- tetragonal In4 Nb1 Rh5 in P4/mmm, No. 123, (1 0 1)-oriented surface, d_slab = 11.9 Å: HISS density of states within about 0.2 eV of the Fermi level 0.348 states/eV per atom
- tetragonal ordered NbNiGe0.5Si0.5 in P4mm, No. 99: DFT (PBEsol) density of states within about 0.4 eV of the Fermi level 0.700 states/eV per atom